Computed values

## orthorhombic Zr₃PbSr₂F₁₈ (Immm)
SevenNet-0+D3(BJ) (machine-learned potential) results
volume: 22.1 Å³/atom

## PdPtLa₂, (112̄0) surface slab, thickness ≈ 8 Å, indexed as {110} in the underlying cubic cell, Gd substituted for the outermost La
DFT-r2SCAN results
net magnetic moment: 1.86 μB/atom

## monoclinic Ga₅InSe₂S₄ (Cm), 2D sheet, 2-layer
HSE12 results
remark: doubtful
ionization energy: 6.71 eV

## CdZnGeO4 (Cmcm), Hg substituting for Cd, 1 in 4
DFT-HSE06 results
calculated widest gap near the Fermi level: 2.503 eV
calculated gap between filled and empty levels: 2.503 eV

## monoclinic In₂Mg (Cm), (010) face, 8.4-Å-thick slab
DFT-HSE06 results
remark: doubtful: it includes the strain energy of another functional's geometry
surface energy: 0.52 J/m2

## hexagonal Ga₃Pd₂Y₃Ge (P6̄2m)
DFT-PBEsol results
volume: 19.5 Å³/atom

## hexagonal AlCu₃Nb₂ (P6₃/mmc)
DFT-HSE06 results
calculated band gap: 0.00 eV

## Ba4SrAu2O8 (I4/mmm), neutral Sr interstitial, 30-atom cell, from the pure elements
DFT-HSE06 results
remark: doubtful: it includes the strain energy of another functional's geometry
formation energy: 0.18 eV

## tetragonal W₇Ti (P4̄m2)
vdW-DF3-opt1 results
density of states within about 0.4 eV of the Fermi level: 0.668 states/eV per atom

## V5B6 (Cmmm)
r2SCAN+rVV10 results
density of states within about 0.4 eV of the Fermi level: 0.354 states/eV per atom

## monoclinic MoTa₃N₄ (P2/m), (110) face, 7.5-Å-thick slab
DFT-PBEsol results
work function: 4.46 eV

## tetragonal GaCd₂AgO₄ (I4̄2m), chlorine replacing oxygen (Cl_{O}), 1/16 substitution
WC results
density of states within about 0.4 eV of the Fermi level: 0.052 states/eV per atom